First-principles data

Calculations on the (110) surface of AlSb [Cmcm] (12.5 Å film) with PBEsol yield an E_vac − EF of 4.72 eV. In the lab, AlSb (phase not stated) shows a work function of 4.86 eV (single crystal, (110) face, n-type).
Calculations on a freestanding sheet of In₂SeS [C2/m] (1-layer-thick film) with PBE0@PBE yield an EA of 3.10 eV.
Calculations on a neutral missing N atom (v_N) (next to 3 Al and 1 Ga) in indium gallium aluminum nitride InGa₂Al₃N₆ [Cm] (relative to the pure elements, supercell of 36 atoms) with PET-OMat-S (machine-learned potential) yield a defect formation enthalpy ΔHf of 4.12 eV.
Calculations on the (111) surface of L12 MgAg3 [Pm-3m] (4.7 Å film) with r²SCAN+D4 yield a density of electronic states g(E) within roughly 0.2 eV on either side of the Fermi level of 0.334 states/eV per atom.